| compound | space group | system | theory | remark | result |
|---|---|---|---|---|---|
| Hf$_{0.5}$Zr$_{0.5}$O$_{2}$ (polar orthorhombic, No. 29) doped with Y and P on 6.25% and 6.25% of the cation sites respectively | - | 0 GPa, Hf$_{14}$Zr$_{14}$Y$_{2}$P$_{2}$O$_{64}$ quasirandom supercell, single configuration | HSE06 on r2SCAN+rVV10 geometries | not checked against measurements | calculated bandgap energy (counting any defect levels) 5.47 eV |
| reaction Ru(Cp)* → Ru(cyclo[CCHCHCHCH])* + H* on Ru(0001) | - | - | harmonic transition-state theory on RPBE//rev-vdW-DF2 | an adsorbate's ring lies on the surface, and has nearly left its metal | log10 k$_{b}$ (s⁻¹ per site, unit coverages) at 300 °C 6.9 |
| fluorinated ($\bar{1}$11) face of monoclinic-phase HfO$_{2}$ carrying 18.3 fluorine atoms per square nanometer | - | surface Hf atom (bonded to 3 O and 4 F, and to C of the adsorbate; 2.2 Å below the adsorbate-free surface's top heavy atom) beside intact adsorbed AlMe3, areal coverage of 0.76 per square nanometer | r2SCAN ΔSCF on r2SCAN+rVV10 geometries | its lab check passed, but had no case like this; the surface is metastable, as it has a lower form; partly dissociated, with a bond stretched by over 18%; at best metastable, as a reacted form is lower; a bond of the surface opens; less sure for a transition metal in a compound | Hf 4f7/2 initial-state shift vs. the substrate line 0.49 eV |
| hexagonal niobium nitride (NbN) | P$\bar{6}$m2 | Zr diffusing by the vacancy mechanism, substituting for Nb, as a complex with a vacant Nb site | PBEsol on r2SCAN geometries | not checked against measurements; activation energies built on it missed their lab check | E$_{m}$ in the (001) plane 3.14 eV; upper bound on the 3D migration barrier 3.29 eV; highest saddle-point energy for solute jumps, relative to the most stable solute–vacancy pair 2.47 eV |
| amorphous In-Ga-Zn oxide (In:Ga:Zn = 10:1:1) | - | In atom (bonded to 4 O and 1 H; to 5 O without the defect; 2.00 Å from the defect) at an O vacancy holding one H (charge +1; as H on metal; the missing O was bonded to 3 In and 1 Zn; nearest metals In at 2.2 Å, In at 2.3 Å, Zn at 2.7 Å, In at 2.7 Å and Zn at 3.6 Å) | LAK on r2SCAN geometries | such values missed their lab check, which had only other elements; a learned potential made the glass | indium-115 quadrupolar coupling C_Q 138 MHz |
| clean (110) surface of GaAs | - | Si atom (in SiH3; bonded to 3 H, and to As of the surface) of the adsorbed product of the step SiH3(NiPr2) → SiH3* + NiPr2*, areal coverage of 0.74 per square nanometer | r2SCAN on r2SCAN+rVV10 geometries | the product may have lower forms | ground-state QTAIM charge of Si 2.33 e; atoms-in-molecules (AIM) charge on Si with the core vacancy present and its charge counted 1.16 e; Bader electrons gained by the adsorbate upon core-hole creation (overestimates the charge transfer) 0.90 |
| FeSi-type ruthenium monosilicide | - | Pt in an interstitial position (Pt$_{\mathrm{i}}$) | DFT-HSE06 | - | r$_{min}$(Pt–Si), charge state q = +1 2.16 Å; r$_{min}$(Pt–Si), charge state q = 0 2.17 Å; r$_{min}$(Pt–Si), charge state q = -1 2.17 Å; r$_{min}$(Pt–Si), charge state q = -2 2.16 Å |
| amorphous Ta2O5 with 4.7 OH per nm² | - | reaction O-H* + Hf(NEtMe)4 → O-Hf(NEtMe)3* + HNEtMe (first ligand exchange), 1.27 nm² cell | HSE06-D3(BJ)//r2SCAN+rVV10 | not checked against measurements; one patch of a glass that a learned potential made | reaction energy after byproduct desorption, relative to the separated reactants -2.52 eV; energy of the separated products relative to the separated reactants for the best site identified -2.48 eV; net energy change for adsorption plus surface reaction, starting from separated reactants and excluding product desorption -3.28 eV; ΔE$_{des}$ (gaseous product) 0.76 eV |